Ti_C in orthorhombic Si₂CN₄ (Aea2, no. 41) was studied in r2SCAN with HSE06 band edges (remark: such peaks were too low in GaN; this method missed its lab check on levels), where its emission peak energy for radiative electron capture in charge state +1 equals 3.07 eV.
Within transition-state theory on PBEsol with r2SCAN+rVV10's prefactor, a single W adatom on Ag(111) under 3% of biaxial tension (remark: not checked against measurements; only a scale, as the barrier is under 3 kT) is found to have a hopping rate per path in the easiest direction at 25 °C of 4.7e+11 s⁻¹, a hopping rate per path in the easiest direction at 100 °C of 5.6e+11 s⁻¹, a hopping rate per path in the easiest direction at 250 °C of 6.8e+11 s⁻¹ and a hopping rate per path in the easiest direction at 400 °C of 7.5e+11 s⁻¹.
The ligand transfer O* + Hacac → O-H* + acac*, which hands acac to a top Cu atom (originally bonded to 3 O) on bare CuO(111) (1.39 nm² cell) was studied in r2SCAN+rVV10 (remark: r2SCAN+rVV10 distorts this crystal's cell), where its zero-point correction to the adsorption energy before reaction equals 0.01 eV and its zero-point contribution to the reaction energy, referenced to the separated reactants and taken to the product equals 0.00 eV.
Within PBE0-D3(BJ) on r2SCAN+rVV10 geometries, the reaction Si-C + HBr → Si-Br + H-C of one molecule with one Si-C bond in H-containing amorphous SiOCN (11 at.% H, simulated as Si₄₀O₄₀N₁₈C₁₀H₁₄) (site picked for a low transition state and a low product: 1.98 Å bond, attacked Si coordinated by 2 O, 1 N and 1 C, leaving C coordinated by 2 H and 2 Si at 97°, 109°, 140° to the bond) (remark: barely checked against measurements; the glass is a bond-switching model; probably about 0.2 eV too low, to judge by coupled cluster on molecules) is found to have a barrier height ΔE‡ relative to the infinitely separated molecule and glass of 0.49 eV and an activation barrier ΔE‡ referenced to the molecule's most stable precursor state at the bond of 1.13 eV.